Calculated properties

When gaseous Sb(tBu)Cl2 (name: (tert-butyl)dichloroantimony) is calculated with ωB97M-V//ωB97X-D3(BJ), the Sb 5p component of the MO emptied upon vertical ionization is 37 %, the C 2p component of the MO emptied upon vertical ionization is 30 %, the Cl 3p component of the MO emptied upon vertical ionization is 16 %, the H 1s component of the MO emptied upon vertical ionization is 8 %, the Sb 5s component of the MO emptied upon vertical ionization is 6 % and the RMS radius of the orbital vacated by vertical ionization is 2.2 Å.